DFT results

When TaBaSbO6 (P312) is calculated with MACE-MPA-0 (machine-learned potential), the transverse wave speed cT in a polycrystalline solid is 2.594 km/s and the elastic Debye temperature θD is 338.6 K.

We ran PET-OMAD-S (machine-learned potential) on IrGeSe (P21) and found that its G_Hill is 84.25 GPa, its Hill Young's modulus EH is 211.6 GPa, its isotropic Poisson ratio (VRH) is 0.256, its polycrystalline longitudinal sound velocity is 4.887 km/s, its transverse wave speed cT in a polycrystalline solid is 2.800 km/s and its elastic Debye temperature θD is 355.3 K.

We ran DFT-PBEsol on a substitutional tin impurity at the tantalum site (Sn(Ta)) in orthorhombic TaLaO4 (on 1 of 4 sublattice sites) and found that its net spin magnetization integrated over the cell is 1 μB and its highest spin magnetic moment among all atomic sites is 0.478 μB.

We ran MS-B86bl on IrRuW2 (C2/m) and found that its DOS within ~0.4 eV of EF is 0.846 states/eV per atom.

When a substitutional zinc impurity at the aluminum site (Zn(Al)) in AlCuRhTi (F-43m) (on 1 of 8 sublattice sites) is calculated with OFR2, the DOS within ~0.4 eV of EF is 0.692 states/eV per atom.

When a neutral In-on-Sn antisite in AgInSn (P2/m) (24-atom cell, from the pure elements) is calculated with PET-MAD-S 1.6 (machine-learned potential), the defect formation energy is -0.20 eV.

We ran HSE03 on NbTa3Hf2C6 (P-1) and found that its DOS within ~0.4 eV of EF is 0.248 states/eV per atom.

We ran DFT-HSE06 on a neutral tungsten-site vacancy (V(W)) (next to 2 Nb and 6 W) in Mo2W5Nb (C2/m) (calculated in a cell of 24 atoms) and found that its DOS within ~0.4 eV of EF is 0.447 states/eV per atom.

When HgGe2S2 (R-3m) is calculated with DFT-PBEsol, the G_Hill is 13.02 GPa, the Hill Young's modulus EH is 33.46 GPa, the elastic stiffness constant C11 is 90.00 GPa, the elastic stiffness constant C12 is 29.42 GPa, the elastic stiffness constant C13 is 8.45 GPa and the elastic stiffness constant C33 is 21.97 GPa.

We ran BLYP+D3 on a (100)-oriented AlMg2NaSe4 surface (I-42m) (film thickness 15.7 Å) and found that its E_vac − E_CBM is 3.42 eV.

We ran DFT-PBEsol on InTeS (Cmcm) and found that its lowest q = 0 optical phonon frequency ν_opt (minus sign if imaginary) is 15.33 cm^-1.

When a neutral phosphorus-site vacancy (V(P)) (site 2 of 2) in Al6P2As3Sb (Pmm2) (24-atom supercell, referenced to the pure elements) is calculated with DFT-HSE06 (remark: doubtful: it includes the strain energy of another functional's geometry), the defect formation energy is 4.44 eV.